Compound, Case, Method, Remark, Core-level Ru 3d5/2 binding-energy shift (relative to the substrate's own line) [eV], Initial-state part of the Ru 3d5/2 shift (relative to the substrate's own line) [eV], Final-state (screening) part of the Ru 3d5/2 shift (relative to the substrate's own line) [eV]
bare (110) face of RuAl, "surface Ru atom (bonded to 6 Al and 4 Ru, and to I of the adsorbate; 0.1 Å above the adsorbate-free surface's top heavy atom; one of 6 alike) beside intact adsorbed HfI4, coverage 1.00 × 10¹⁴ cm⁻²", r²SCAN ΔSCF on r²SCAN+rVV10 geometries, "its lab check passed, but had no case like this; partly dissociated, with a bond stretched by over 18%", -0.11, 0.01, -0.12